Simulation summary

Crystal, Space group, Case, Theory, Remark, Result
an N vacancy with added H near the interface of SiO2 on the polar faces of GaN, -, "1.3 Å into the GaN from interface 1, the Ga face, (0001), of GaN against SiO2", HSE, one site in one model; the defect moves or rebonds away from this site; includes a wider rearrangement of the stack; its depth differs with its charge; not checked against measurements, "E_b (positive = bound) vs. H_i at 4.8 Å depth in GaN, E_F = E_CBM of GaN 2.59 eV"
CHOH adsorbed on Ir(111) precovered with 1.9 acac per nm², -, "1.61 nm² cell, acac: acetylacetonate", optB88-vdW//rev-vdW-DF2, the same calculation in rev-vdW-DF2 missed its lab check on clean surfaces, "energy of formation from CH₄(g), H₂O(g) and H₂(g) 0.93 eV"
exchange reaction GeCl₄(g) + Ga(CH₃)₃(g) → GeCl₃CH₃(g) + Ga(CH₃)₂Cl(g), -, -, ωB97X-D3(BJ), -, "new Ge–C bond length in the first product 1.92 Å; Mayer bond order between the newly bonded Ge and C atoms in the first product 1.09; first product's Hirshfeld charge on germanium 0.43 e; interatomic distance R(Ga-Cl) of the newly created bond in the second product 2.17 Å; Mayer bond order of the new Ga-Cl bond in the second product 1.04; q(Ga) (Hirshfeld, second product) 0.53 e"
near-interface V_O for SiO₂ on the polar c-plane faces of 4H-SiC, -, "5.2 Å into the amorphous SiO2 from interface 1, the Si face, (0001), of 4H-SiC against SiO2, total charge 0, reaction: Si-Si + NH3 → Si-NH2 + H-Si", r²SCAN, one path at one site in one model; an end point may not be fully relaxed; the path dips below its start; the reactants have a lower arrangement; not checked against measurements, "energy difference between final and initial states, E_f − E_i -1.59 eV"
gaseous HfO2, -, name: hafnium dioxide, binary-encounter-Bethe (BEB) theory on G0W0 levels//ωB97X-D3(BJ), not checked against measurements, σ_max (total electron-impact ionization) 9.31 Å²; electron energy E_max at peak ionization cross section 78 eV
amorphous oxide with a metal composition of In:Ga:Zn = 1:2:1, -, "Ga atom (bonded to 4 O; 3.04 Å from the defect) at an O vacancy (charge +2; the missing O was bonded to 2 Ga and 1 Zn; nearest metals Zn at 2.1 Å, Ga at 2.3 Å, Ga at 2.9 Å, Ga at 3.0 Å and Zn at 3.7 Å)", LAK on r2SCAN geometries, such values missed their lab check; a learned potential made the glass, ⁷¹Ga QCC (C_Q) 31.9 MHz
gaseous CrCpF, -, name: (cyclopentadienyl)fluorochromium, binary-encounter-Bethe (BEB) theory on G0W0 levels//ωB97X-D3(BJ), not checked against measurements, Maxwellian EII rate coefficient at kT_e = 2 eV 5.4e-16 m³/s; Maxwellian EII rate coefficient at kT_e = 3 eV 3.7e-15 m³/s; Maxwellian EII rate coefficient at kT_e = 5 eV 2.2e-14 m³/s; Maxwellian EII rate coefficient at kT_e = 10 eV 1.1e-13 m³/s
amorphous Al₂O₃ with an unpassivated surface, -, "ligand transfer O* + NbCl5 → O-NbCl4* + Cl*, which hands Cl to a top Al atom (originally bonded to 3 O), cell area 1.11 nm²", transition-state theory on rev-vdW-DF2//r2SCAN+rVV10, not checked against measurements; a higher saddle may lie on the way; a ligand has nearly transferred in the adsorbed state; one patch of a glass that a learned potential made, "log10 k (k in s⁻¹) at 150 °C, starting from the adsorbed state 3.2; log10 k (k in s⁻¹) at 250 °C, starting from the adsorbed state 4.9; log10 k (k in s⁻¹) at 350 °C, starting from the adsorbed state 6.1"
anatase (titanium(IV) oxide), -, "potassium hopping between interstitial positions, path: the lowest for long-range travel, charge +1", HSE, not checked against measurements, "migration barrier 0.78 eV; ΔV_m (> 0 if the migration barrier rises under compression) 2.8 Å3; biaxial strain sensitivity of the activation energy for migration, (001) plane, tension positive -106 meV/%; lowest (signed) strain coefficient of the migration energy among orientations, under uniaxial tension along [100] -221 meV/%; max. dE_m/dε over orientations (uniaxial stress ∥ [100], tensile ε > 0) 137 meV/%"
additional bismuth atom in the amorphous Ti₃₈B₂₅N₃₇ matrix, -, "largest-void insertion with ionic relaxation, mean of the per-site values", r²SCAN, a learned potential made the glass, Bader charge of Bi at rest -0.24 e; Bader volume of Bi at its equilibrium site 25.8 Å3; on-site magnetic moment of bismuth in its relaxed configuration 0 μB; distance from Bi to its nearest neighbor at rest 2.45 Å
gaseous Ti(OMe)3(OSiMe3)⁺, -, "doublet, cation of: trimethoxo(trimethylsiloxo)titanium", ωB97X-D3(BJ), -, shortest center-to-ligand Ti-O distance 1.746 Å; maximum Ti–O distance (central atom to ligand) 1.913 Å; O-Ti-O bond angle (min.) 104 deg; widest angle at titanium between two Ti–O bonds 112 deg
NbOI₂-type NbOCl₂ monolayer, -, "-1% biaxial strain, the two metals of the cell moved opposite ways, lattice of the polar form", GGA-PBEsol, not checked against measurements, E − E_polar 4.9 meV per 8-atom cell
a-In-Zn-O (cation ratio In:Zn = 5:1), -, "O atom (bonded to 3 In; 3.84 Å from the defect) at an O vacancy holding two H (charge 0; as two H on metals; the missing O was bonded to 2 In and 1 Zn; nearest metals Zn at 1.9 Å, In at 2.2 Å, In at 2.4 Å, Zn at 3.2 Å and In at 3.4 Å)", LAK on r2SCAN geometries, such values missed their lab check; a learned potential made the glass; the structure isn't a minimum in HSE06, ¹⁷O NMR quadrupolar coupling parameter C_Q 5.10 MHz
reaction CN* → C* + N* on Al/Cu-terminated θ-CuAl2(101), -, -, harmonic transition-state theory on optB88-vdW//rev-vdW-DF2, the same calculation in rev-vdW-DF2 missed its lab check on barriers; the surface itself rearranges; the saddle has no imaginary mode on a rigid slab, "log10(k_rev/s⁻¹) at 300 °C, per site at unit coverages -5.4"
gas-phase ion-pair formation e⁻ + Ti(NH2)(NMe2) → Ti(NH2)⁻ + NMe2⁺ (rearranged) + e⁻, -, -, B2GP-PLYP-D3(BJ)//ωB97X-D3(BJ), not checked against measurements; a structure keeps a stray imaginary mode, thermodynamic threshold (T = 0 K) 8.67 eV
argutite (germanium(IV) oxide), -, "Ru_Ge, charge 0, spin 1, about D2h symmetry, nucleus: Ru with 6 O at 1.95 Å, part of the defect and with the most spin", PBEsol on HSE06 geometries, "transition-metal guests' couplings missed their lab check; the orbital term is left out, and may be large", isotropic HFCC of ¹⁰¹Ru 51.4 MHz; dipolar hyperfine coupling T of ruthenium-101 (A∥ = a_iso + 2T) -17.0 MHz
α-cristobalite SiO₂(101) with a single-silanol density of 4.9 nm⁻², -, "band of the symmetric C-H stretch of CH3 bonded to N (6 modes per cell) at the reacting site after the step Zn-O-H* + Hf(NMe2)4 → Zn-O-Hf(NMe2)3* + HNMe2 (earlier: ZnMe2 binds at O-H and loses Me as CH4, then H2O replaces the grafted group's Me with OH, releasing CH4), simulation cell of 1.6 nm²", GGA-PBEsol, such values missed their lab check in r2SCAN+rVV10; the product may have lower forms, harmonic vibrational frequency (intensity-weighted average) 2874 1/cm
substitutional germanium (Ge_Ga) with additional hydrogen near the a-HfO₂/a-InGaZnO₄ heterointerface, -, "within non-crystalline InGaZnO₄, 2.9 Å from interface no. 1", HSE, one site in one model, total spin magnetization in charge state +2 0.00 μB
amorphous Ga-Zn oxide (Ga:Zn = 1:1), -, "Zn atom (bonded to 4 O at 1.89 to 2.05 Å) (the higher in coupling of 2 such), defect-free, quenched sample 3", HSE06 on r2SCAN geometries, "such values missed their lab check; a learned potential made the glass; the sign means little, as η is near 1", ⁶⁷Zn quadrupolar coupling constant C_Q -22.2 MHz
"Cu–CH₃NC(CH₃)NCH₂ bond cleavage in Cu(CH₃NC(CH₃)NCH₂)*, giving Cu* and CH₃NC(CH₃)NCH₂*, on Al/Cu-terminated η2-CuAl(001) (axes b < c < a)", -, -, r2SCAN+rVV10//rev-vdW-DF2, this method puts whole depositions too far uphill, "energy change of the surface reaction, each species adsorbed on its own 0.12 eV"
the gas-phase ligand exchange MoOF4 + Al(C2H5)3 → MoO(C2H5)F3 + Al(C2H5)2F, -, -, PBE0-D3(BJ)//ωB97X-D3(BJ), not checked against measurements, enthalpy change at 298 K from the separated reactants to the singlet activated complex of step 2 of 2 -59.0 kJ/mol
glassy GeSe, -, "reaction Ge-Se + NH3 → Ge-NH2 + H-Se of one molecule with one Ge-Se bond, search over bonds of this kind, lowest result", rev-vdW-DF2 on r2SCAN+rVV10 geometries, the same calculation in r2SCAN+rVV10 missed its lab check on reaction energies; a learned potential made the glass, "energy change on reaction, starting from the free gas and the gas-free glass (negative when favoured) 0.43 eV"
"loss of one H atom from adsorbed HCHO to the Mo(110) surface, leaving HCO* and H*, at a bromine precoverage of 6.2 atoms per nm²", -, A = 1.12 nm², harmonic transition-state theory on RPBE//rev-vdW-DF2, -, "lg(k_fwd/s⁻¹) at 200 °C 10.6; lg(k_fwd/s⁻¹) at 300 °C 11.1; lg(k_fwd/s⁻¹) at 400 °C 11.4; log10(k_rev/s⁻¹) at 300 °C, per site at unit coverages 5.0"
monoclinic hafnium(IV) oxide, "P2₁/c, #14", "V_O-N_O complex, at O sites with 4 Hf neighbors (average 2.20 Å) and 3 Hf neighbors (average 2.08 Å), spin moment 0 μB in the +1 charge state and 1 μB in the 0 charge state", r²SCAN, -, "mass-weighted displacement ΔQ between charge states +1 and 0 3.42 amu^½ Å; largest atom displacement on changing charge state, +1/0 0.16 Å"